hexagonal CaZnOS (P63mc), under uniaxial strain of +1.5% in the [11-20] direction | r²SCAN (remark: without LO-TO splitting) | highest zone-center phonon frequency 618 cm⁻¹
C15 YbCo2, +3% (001) biaxial strain | SevenNet-0 (machine-learned potential) (remark: without LO-TO splitting) | highest zone-center phonon frequency 213 cm⁻¹
Bi4Se2S (R-3m), at 3 GPa | r2SCAN+D3(BJ) (remark: without LO-TO splitting) | highest zone-center phonon frequency 225 cm⁻¹
beta-Sn (I41/amd), +2% biaxial strain in the (110) plane, other dimensions held | LDA (remark: without LO-TO splitting) | highest zone-center phonon frequency 127 cm⁻¹ [measured: Sn (β-Sn, I41/amd): highest zone-centre phonon = 126.6 cm⁻¹ (Γ5 mode, zero-pressure value of fit to pressure data, Raman spectroscopy)]
monoclinic Ba4AsSe2Br (P2/m) | PBEsol (remark: without LO-TO splitting) | highest zone-center phonon frequency 139 cm⁻¹
triclinic Ti5Ta (P-1) | EAM (force field) (remark: without LO-TO splitting) | highest zone-center phonon frequency 284 cm⁻¹
hexagonal SrCaNI (P63mc) | r2SCAN+D4 (remark: without LO-TO splitting) | highest zone-center phonon frequency 449 cm⁻¹
LaRu2Sb2 (I4/mmm) | PBEsol (remark: without LO-TO splitting) | highest zone-center phonon frequency 253 cm⁻¹
Sr2OIBr (Ima2), +1.5% biaxial strain in the (100) plane, other dimensions held | PBEsol (remark: without LO-TO splitting) | highest zone-center phonon frequency 459 cm⁻¹
rhombohedral Ti2GaP (R-3m) | HSE06 (remark: without LO-TO splitting) | highest zone-center phonon frequency 446 cm⁻¹
tetragonal YAsTe (P4/nmm), under an applied pressure of 4.5 GPa | r²SCAN (remark: without LO-TO splitting) | highest zone-center phonon frequency 205 cm⁻¹
orthorhombic BaO3 (Aea2), under an applied pressure of 7.5 GPa | r²SCAN (remark: without LO-TO splitting) | highest zone-center phonon frequency 948 cm⁻¹
Nb5Ag (Cmmm), -3% uniaxial strain along [100] | MACE-MPA-0 (machine-learned potential) (remark: without LO-TO splitting) | highest zone-center phonon frequency 207 cm⁻¹
trigonal CaScAu2Ga2 (P-3m1), under an applied pressure of 4 GPa | PBEsol (remark: without LO-TO splitting) | highest zone-center phonon frequency 243 cm⁻¹
tetragonal Cu10CoNi (I4/mmm) | PBEsol (remark: without LO-TO splitting) | highest zone-center phonon frequency 272 cm⁻¹
LaBr2 (R3m), +1.2% biaxial strain in the (0001) plane | HSE06+D3(BJ) (remark: without LO-TO splitting) | highest zone-center phonon frequency 188 cm⁻¹
fluorite-type PtIn2 | HSE06 (remark: without LO-TO splitting) | highest zone-center phonon frequency 137 cm⁻¹
tetragonal MgLaPd2Si (I-4m2) | MACE-MPA-0 (machine-learned potential) (remark: without LO-TO splitting) | highest zone-center phonon frequency 285 cm⁻¹
tetragonal WIr (P4/mmm) | PBEsol (remark: without LO-TO splitting) | highest zone-center phonon frequency 159 cm⁻¹
orthorhombic Ca2SnTe3 (Immm) | PBEsol (remark: without LO-TO splitting) | highest zone-center phonon frequency 179 cm⁻¹
SrCaZnGa (F-43m) | PBEsol (remark: without LO-TO splitting) | highest zone-center phonon frequency 162 cm⁻¹
rhombohedral ZnB2GeO6 (R-3) | AM05 (remark: without LO-TO splitting) | highest zone-center phonon frequency 1253 cm⁻¹
monoclinic ordered Hf0.5Zr0.5SSe (Cm), uniaxial [010] strain of +3%, laterally clamped | HSE06+D3 (remark: without LO-TO splitting) | highest zone-center phonon frequency 305 cm⁻¹
monoclinic CaMg5Se6 (C2/m) | r²SCAN (remark: without LO-TO splitting) | highest zone-center phonon frequency 318 cm⁻¹
ScHBr2 (P63/mmc) | rVV10 (remark: without LO-TO splitting) | highest zone-center phonon frequency 1025 cm⁻¹
Ti2Rh (I4/mmm), -3% uniaxial strain along [001], other dimensions held | r²SCAN (remark: without LO-TO splitting) | highest zone-center phonon frequency 367 cm⁻¹
KZrSbO5 (C2/c), on the lattice of KZrPO5 | r²SCAN (remark: without LO-TO splitting) | highest zone-center phonon frequency 916 cm⁻¹
trigonal MgScCuP2 (P3m1) | PBEsol (remark: without LO-TO splitting) | highest zone-center phonon frequency 358 cm⁻¹
rhombohedral Cs2Na2HgAs2 (R-3m) | LDA (remark: without LO-TO splitting) | highest zone-center phonon frequency 260 cm⁻¹
rhombohedral Sn2CGe (R3m) | r²SCAN (remark: without LO-TO splitting) | highest zone-center phonon frequency 572 cm⁻¹
monoclinic SrBiS2Cl (C2/m) | SevenNet-l3i5 (machine-learned potential) (remark: without LO-TO splitting) | highest zone-center phonon frequency 280 cm⁻¹
Heusler VNi2Al | SevenNet-0 (machine-learned potential) (remark: without LO-TO splitting) | highest zone-center phonon frequency 287 cm⁻¹